electron-impact fragmentation of AgCl(CO) gas into the anion AgCl⁻ and the cation CO⁺ by B2GP-PLYP-D3(BJ)//ωB97X-D3(BJ) (remark: not checked against measurements) => thermochemical threshold energy at 0 K 13.67 eV
Si(111) whose top-layer Si atoms each carry one H, etch step (*Si)GeHF2 + H2O(g) → *SiH + GeHF2(OH)(g) (H2O breaking the last Ge-Si back bond), cell area 1.15 nm² by ωB97M-V//r2SCAN+rVV10 with a CCSD(T) cluster correction (remark: not checked against measurements) => adsorption energy before reaction (negative if bound) -0.25 eV, reaction energy (from the separated reactants to the separated products) 0.10 eV, reaction energy (from the separated reactants to the adsorbed products, before desorption) -0.12 eV, desorption energy of the gaseous product 0.21 eV
α-quartz SiO2 in P3221, As on Si's site next to interstitial H, charge -1, spin 1/2, about C1 symmetry, nucleus: Si with 4 O at 1.60 to 1.63 Å, 3.04 Å from the atom with the most spin by r2SCAN on HSE06 geometries (remark: this charge is never the stable one; the isotropic part lacks core polarization) => isotropic ²⁹Si hyperfine coupling a -11.8 MHz, axial ²⁹Si hyperfine coupling b (A∥ = a + 2b) -1.06 MHz
underdense amorphous InGaZnO4 of density 4.75 g/cm³, O atom (bonded to 1 In, 1 Ga and 2 Zn; 2.67 Å from the defect) at an O vacancy (charge +2; the missing O was bonded to 2 In, 1 Ga and 1 Zn; nearest metals Ga at 2.1 Å, In at 2.2 Å, In at 2.7 Å, Zn at 2.9 Å and Ga at 3.1 Å) by LAK on r2SCAN geometries (remark: such values missed their lab check; a learned potential made the glass; includes a lasting rearrangement of the glass) => quadrupole coupling C_Q of ¹⁷O 1.72 MHz
Ru(0001) with adsorbed RuO3 by detailed balance with unit sticking on RPBE//rev-vdW-DF2 (remark: the same calculation in rev-vdW-DF2 missed its lab check on binding energies) => log10 of the desorption rate constant in s⁻¹ (200 °C) -18.8, log10 of the desorption rate constant in s⁻¹ (300 °C) -12.4, log10 of the desorption rate constant in s⁻¹ (400 °C) -7.9
a-InGaZnO (In:Ga:Zn = 1:4:1), H atom (neighbours Zn at 1.72 Å (which has 3 O), In at 1.90 Å (4 O); nearest O at 2.67 and 2.91 Å) at an O vacancy holding one H (charge +1; as H on metal; the missing O was bonded to 1 In and 2 Ga; nearest metals Zn at 2.0 Å, In at 2.3 Å, Ga at 2.7 Å, Ga at 3.1 Å and Ga at 3.4 Å) by DFT (r2SCAN) (remark: such values missed their lab check, which had only other elements; a learned potential made the glass; includes a lasting rearrangement of the glass) => quadrupole coupling C_Q of ²H 0.051 MHz, field-gradient asymmetry η 0.46
single gas-phase pair of neutral Zr and Lu atoms, projectile: Zr, target: Lu at rest, energy: lab frame, scattering: classical, potential: repulsive part, state: lowest found by scalar-relativistic r2SCAN (remark: not checked against measurements) => nuclear stopping cross section (at 152 eV) 332 eV Å², nuclear stopping cross section (at 456 eV) 651 eV Å², nuclear stopping cross section (at 1521 eV) 1250 eV Å², nuclear stopping cross section (at 4564 eV) 2100 eV Å²
thermal ALD of CoSi on Co/Si-terminated CoSi(100) from Co(acac)2, then SiH3Cl, doses: 10 Pa for 2 s then 100 Pa for 10 s, with 5 s purges, acac: acetylacetonate by a mean-field microkinetic model on rev-vdW-DF2 (worse than guessing on published processes) (remark: this model missed its lab check; growth from the precursor alone may be false; the model has no sink for the precursor's carbon, so any that stays limits growth; some by-products' volatility is assumed; no growth of CoSi, with solid SiO2 favoured; that may be false, as this functional puts deposition too far uphill; not yet steady) => net Co growth per cycle (400 °C) 0.018 atoms/nm², net Si growth per cycle (400 °C) 0.036 atoms/nm²